DFT results

MnFe in P4/nmm by PBEsol => mean atomic volume 10.8 Å³/atom
SrNbRu₂Si₂ in P4mm by MACE-MPA-0 (machine-learned potential) (remark: without LO-TO splitting) => maximum zone-center phonon frequency (no LO-TO splitting) 325 cm⁻¹
GaB₄P₅ in Cm by GFN1-xTB (tight binding) (remark: doubtful) => conduction-band effective mass 0.50 mₑ
CdHgSe₂ in P4̄m2, +1% (001) biaxial strain, out-of-plane dimension fixed by PBEsol0 => theoretical bandgap 0.30 eV
LaYTa₂O₈ in P2, uniaxial strain ∥ [001]: -0.8% by PBEsol => E_strain 0.566 meV atom⁻¹, uniaxial stress σ (positive in tension) -1.644 GPa
Zr6AlSiC4 in P-6m2 by MACE-MPA-0 (machine-learned potential) (remark: without LO-TO splitting) => maximum zone-center phonon frequency (no LO-TO splitting) 588 cm⁻¹
TaWMoAs₃ in P3m1 by PET-OMAD-S (machine-learned potential) => c44 155.6 GPa, ν (Hill average) 0.279, polycrystalline longitudinal elastic wave velocity v_l 5.239 km s⁻¹, transverse sound velocity v_t of the polycrystalline aggregate 2.901 km s⁻¹, Θ_D (elastic) 380.3 K
molybdenum diselenide, ultrathin sheet by LDA => theoretical bandgap 1.55 eV
GeSi₂ in P3̄m1 by SevenNet-0 (machine-learned potential) => lowest zone-centre optic mode frequency (negative when imaginary) 78.71 cm⁻¹
ScTi3C4 in Cmmm by PBEsol => N(E) within ~0.2 eV of E_F 0.271 states/eV per atom
LiBiPb₂O₆ in P4/mmm by SevenNet-l3i5 (machine-learned potential) => enthalpy of formation -0.82 eV per atom
B₂PN in P4̄m2, (001) in-plane biaxial strain of -0.8% by PBE+D3 => conduction-band effective mass 0.28 mₑ
W₂S₃Se in P3m1 by LDA (remark: doubtful: it includes the strain energy of another functional's geometry) => enthalpy of formation -0.91 eV per atom
Ga₃PAsSb in Imm2 by HSE06 => theoretical E_g^dir 1.179 eV
cubic germanium telluride by HSE06@PBE => theoretical E_g^dir 0.351 eV
HfMoN₂ in P6̄m2 by RPBE => N(E) within ~0.2 eV of E_F 0.450 states/eV per atom, average Fermi velocity 4.389 10⁵ m/s
InPb₂NbO₆ in P4/mmm by r2SCAN (remark: doubtful: it includes the strain energy of another functional's geometry) => enthalpy of formation -1.92 eV per atom
HfPtSSe₃, ultrathin sheet, +2% equibiaxial in-plane strain by PBE (remark: doubtful) => electron affinity χ 4.81 eV
SrBiSbO₆ in P312, pressure: 20 GPa by PBE (remark: without LO-TO splitting) => maximum zone-center phonon frequency (no LO-TO splitting) 691 cm⁻¹
klockmannite CuSe in P63/mmc, +0.8% biaxial strain in the (0001) plane by PBEsol => N(E) within ~0.4 eV of E_F 0.344 states/eV per atom, E_strain 1.446 meV atom⁻¹, mean in-plane stress σ_∥ (positive = tensile) 1.612 GPa
FeMo₂ in P3̄m1, P3̄m1 ordering, 67% unlike pairs by PBEsol => mean atomic volume 13.9 Å³/atom
InGaS₂, ultrathin sheet, at the lattice parameters of InGaSe₂ by PBEsol (remark: doubtful) => electron affinity χ 5.01 eV
Zn2SnGeN4 in Pc, -1% biaxial strain in the (010) plane by PBE => lattice parameter a 5.345 Å, cell parameter along the b axis 6.721 Å, cell length c 5.642 Å, D_calc 6.195 g/cm3, mean nearest-neighbour distance 1.961 Å, minimum first-shell distance around Zn 2.025 Å
BaSr₇Zn₄S₁₂ in Pm by HSE06@PBE => theoretical bandgap 3.40 eV